Simulation summary

At the vdW-DF-C09 level, a (110) slab of tetragonal Co3MoTi4 [P4/mmm] (thickness t = 8.5 Å) shows a work function of 3.92 eV.